Computed values

formula  space group  case  functional  calculated band-gap energy [eV]  measured
Zn2TiO4  P4322  -  DD-r2SCANH with spin-orbit coupling  4.81  Zn2TiO4 (cubic inverse spinel, Fd-3m): optical gap = 3.56 eV (direct Tauc plot, phase assigned within multiphase powder, diffuse reflectance Tauc plot)
Ca2BiCrO6  Cmc21  -  HSE06  2.45  -
Ta5Mo  P4/mmm  -  LDA  0.00  -
ThHf<sub>3</sub>N<sub>5</sub>  Cmcm  -  HSE06  0.00  -
Tl<sub>5</sub>Ag<sub>3</sub>(P<sub>2</sub>S<sub>6</sub>)<sub>2</sub>  C2/c  -  DD-r2SCANH with spin-orbit coupling  2.74  -
Zn23Be9O32  P-4  no spin  HSE06  3.48  -
Ga4SnO8  C2/m  -  HSE06  4.11  -
Al<sub>2</sub>Ge<sub>2</sub>O<sub>7</sub>  C2/c  -  DD-r2SCANH with spin-orbit coupling  7.73  -
Ca(SeH)I  P6<sub>3</sub>mc  -  HSE06  4.53  -
Zr<sub>6</sub>CoAl<sub>2</sub>  P-62m  -  r2SCAN  0.00  -
Ca<sub>3</sub>In<sub>2</sub>Cl<sub>8</sub>  C2/m  -  HSE06  4.73  -
Ga<sub>16</sub>MoSi<sub>15</sub>O<sub>48</sub>  P312  -  r2SCAN  0.73  -
ScCl<sub>3</sub>  P-31m  -  r2SCAN  4.23  -
Rb3OCl  Pnma  -  HSE06  1.88  -
monoclinic InNbO<sub>4</sub>  -  -  G0W0 with spin-orbit coupling  5.06  -
CsNa<sub>3</sub>Li<sub>12</sub>Si<sub>4</sub>O<sub>16</sub>  I4/m  -  DD-r2SCANH with spin-orbit coupling  8.92  -